Computed values

We ran PBEsol on LiYPo2 (R-3m) and found that its shear modulus (Hill average) is 20.02 GPa, its Young's modulus (Hill average) is 50.19 GPa, its elastic constant C11 is 67.88 GPa, its elastic constant C12 is 19.98 GPa and its elastic constant C13 is 20.30 GPa.

We ran PET-OMat-S (machine-learned potential) on Cu4Si (I4/m) and found that its shear modulus (Hill average) is 40.89 GPa, its Young's modulus (Hill average) is 111.7 GPa, its elastic constant C11 is 188.6 GPa, its elastic constant C12 is 113.7 GPa, its elastic constant C13 is 121.3 GPa and its elastic constant C33 is 165.2 GPa.

We ran PBEsol on GaAlAsSb (P3m1) and found that its shear modulus (Hill average) is 31.26 GPa, its Young's modulus (Hill average) is 79.51 GPa, its elastic constant C11 is 100.3 GPa, its elastic constant C12 is 39.36 GPa, its elastic constant C13 is 28.79 GPa and its elastic constant C33 is 128.9 GPa.

When Pd5SnGe (P4/mmm) is calculated with PET-OMAD-S (machine-learned potential), the shear modulus (Hill average) is 59.64 GPa, the Young's modulus (Hill average) is 159.4 GPa, the elastic constant C11 is 222.2 GPa, the elastic constant C12 is 140.1 GPa, the elastic constant C13 is 128.3 GPa and the elastic constant C33 is 227.6 GPa.